DFT results

compound; symmetry; system; experiment; method; remark; result
LaPtBN; P4/nmm; (100) surface, 3.8 Å film; -; PBEsol; -; electronic DOS in a window of about ±0.2 eV centered on the Fermi energy 0.570 states/eV per atom
monoclinic NSSc4(010) slab; C2/m; 6.7-Å-thick slab; -; LDA; -; electronic DOS in a window of about ±0.2 eV centered on the Fermi energy 1.042 states/eV per atom
D019 SnTi3(10-11) slab; P6_3/mmc; 6.9-Å-thick slab; -; LDA; -; electronic DOS in a window of about ±0.2 eV centered on the Fermi energy 1.509 states/eV per atom
Rh-Pd-Zn-Ga compound RhPdZnGa; -; thin (110)-oriented layer, approximately 8 Å thick, with Sn on the outermost Ga sites; -; BLYP; -; electronic DOS in a window of about ±0.2 eV centered on the Fermi energy 0.296 states/eV per atom
ZrTaC; C2/m; -; -; r²SCAN; -; electronic DOS in a window of about ±0.2 eV centered on the Fermi energy 0.597 states/eV per atom
cubic Ti-Mn-Rh-Co compound TiMnRhCo; F-43m; -; -; WC; -; "electronic DOS in a window of about ±0.2 eV centered on the Fermi energy 0.442 states/eV per atom; mean carrier speed at the Fermi energy 3.015 10⁵ m/s; spin polarisation in the vicinity of the Fermi level 20.94 %; maximum spin magnetic moment on a single atom 3.306 μ_B"
monoclinic hafnium niobium vanadium nitride Hf2NbVN4(010) slab; Cm; 6.2-Å-thick slab; -; r²SCAN; -; electronic DOS in a window of about ±0.2 eV centered on the Fermi energy 0.379 states/eV per atom
tetragonal Cu-Ga-Al compound Cu5GaAl2(100) slab; I4/mmm; 4.2-Å-thick slab; -; PBEsol; -; electronic DOS in a window of about ±0.2 eV centered on the Fermi energy 0.341 states/eV per atom
orthorhombic As2La3P; Immm; -; -; LDA; -; electronic DOS in a window of about ±0.2 eV centered on the Fermi energy 0.105 states/eV per atom
tetragonal ordered W0.5Mo0.5(100) slab; P4/nmm; 4.4-Å-thick slab; -; HSE06; doubtful; electronic DOS in a window of about ±0.2 eV centered on the Fermi energy 0.704 states/eV per atom
orthorhombic titanium tungsten nitride TiW3N4(100) slab; Imm2; 4.3-Å-thick slab; -; r²SCAN; -; electronic DOS in a window of about ±0.2 eV centered on the Fermi energy 0.789 states/eV per atom
monoclinic tungsten diphosphide(110) slab; -; 8.7-Å-thick slab; -; SCAN+rVV10; -; electronic DOS in a window of about ±0.2 eV centered on the Fermi energy 0.447 states/eV per atom
cubic Mg-Pt-Pd-Al compound MgPtPdAl(110) slab; F-43m; 4.4-Å-thick slab; -; PBEsol; -; electronic DOS in a window of about ±0.2 eV centered on the Fermi energy 0.470 states/eV per atom
Hf3RhCo2Al3; -; (10-10) film, about 12 Å thick (on the ordered crystal's own axes), with Zr for the outermost Hf; -; HSE06; -; electronic DOS in a window of about ±0.2 eV centered on the Fermi energy 0.592 states/eV per atom
tetragonal Mg-Pt-In compound MgPtIn(100) slab; I4mm; 5.2-Å-thick slab; -; rev-vdW-DF2; -; electronic DOS in a window of about ±0.2 eV centered on the Fermi energy 0.406 states/eV per atom
TbAu2Si2; I4/mmm; -; ordered moment = 8.7 μB (for Tb); PBEsol; -; "electronic DOS in a window of about ±0.2 eV centered on the Fermi energy 1.531 states/eV per atom; spin polarisation in the vicinity of the Fermi level -83.64 %; maximum spin magnetic moment on a single atom 5.794 μ_B"
tetragonal lanthanum nickel germanide LaNiGe(100) slab; P4/nmm; 6.3-Å-thick slab; -; mBEEF; -; electronic DOS in a window of about ±0.2 eV centered on the Fermi energy 1.009 states/eV per atom
Mn2Ge; P63/mmc; (10-10) surface, 14.2 Å film; -; HSE06; -; "electronic DOS in a window of about ±0.2 eV centered on the Fermi energy 0.296 states/eV per atom; spin polarisation in the vicinity of the Fermi level -11.79 %; maximum spin magnetic moment on a single atom 4.120 μ_B"
orthorhombic Sr-Mg-In compound Sr8MgIn2(001) slab; Immm; 16.1-Å-thick slab; -; HSE06; -; electronic DOS in a window of about ±0.2 eV centered on the Fermi energy 0.469 states/eV per atom
orthorhombic iridium monoboride(100) slab; Pnma; 11.5-Å-thick slab; -; HSE06; -; electronic DOS in a window of about ±0.2 eV centered on the Fermi energy 0.084 states/eV per atom
Ba2AgIn2; C2/m; (010) surface, 5.2 Å film; -; r²SCAN; -; electronic DOS in a window of about ±0.2 eV centered on the Fermi energy 0.773 states/eV per atom
TiCoSi4; R-3m; (11-20) surface, 7.2 Å film; -; HSEsol; -; electronic DOS in a window of about ±0.2 eV centered on the Fermi energy 0.391 states/eV per atom
Ag8Ge; I4/mmm; (100) surface, 12.9 Å film; -; LDA; -; electronic DOS in a window of about ±0.2 eV centered on the Fermi energy 0.283 states/eV per atom
orthorhombic Ti-Mo compound TiMo(001) slab; Pmmn; 8.9-Å-thick slab; -; r²SCAN; -; electronic DOS in a window of about ±0.2 eV centered on the Fermi energy 1.516 states/eV per atom
trigonal molybdenum ruthenium iridium oxide MoRuIrO6; P3m1; -; -; r²SCAN; -; "electronic DOS in a window of about ±0.2 eV centered on the Fermi energy 0.252 states/eV per atom; spin polarisation in the vicinity of the Fermi level 8.94 %; maximum spin magnetic moment on a single atom 1.369 μ_B"
triclinic Mg-Rh-Ga compound Mg5Rh4Ga2(001) slab; P-1; 7.5-Å-thick slab; -; r²SCAN; -; electronic DOS in a window of about ±0.2 eV centered on the Fermi energy 0.415 states/eV per atom
cubic Zr-Ag-Zn compound ZrAgZn2(110) slab; Fm-3m; 11.3-Å-thick slab; -; TM; -; electronic DOS in a window of about ±0.2 eV centered on the Fermi energy 0.567 states/eV per atom
ZrNb2VN4; Imm2; -; -; BLYP; -; electronic DOS in a window of about ±0.2 eV centered on the Fermi energy 0.433 states/eV per atom
tetragonal Mg-Ti-Ga compound MgTi2Ga2(100) slab; P4/mbm; 10.4-Å-thick slab; -; EV93; -; electronic DOS in a window of about ±0.2 eV centered on the Fermi energy 0.889 states/eV per atom
orthorhombic Fe-Co-Pt-Ni compound Fe4Co3PtNi2(010) slab; Amm2; 7.2-Å-thick slab; -; PBEsol; -; "electronic DOS in a window of about ±0.2 eV centered on the Fermi energy 1.101 states/eV per atom; spin polarisation in the vicinity of the Fermi level -61.19 %; maximum spin magnetic moment on a single atom 2.976 μ_B"
calcium rhodium indium germanide Ca3RhIn3Ge2; -; thin (10-10)-oriented layer, ≈13-Å-thick layer with the outermost Ca substituted by Y, indices in the ordered crystal's lattice basis; -; LDA; -; electronic DOS in a window of about ±0.2 eV centered on the Fermi energy 0.607 states/eV per atom
hexagonal Sc-Pd-Ga compound ScPd2Ga(10-10) slab; P6_3/mmc; 3.7-Å-thick slab; -; PBEsol; -; electronic DOS in a window of about ±0.2 eV centered on the Fermi energy 0.676 states/eV per atom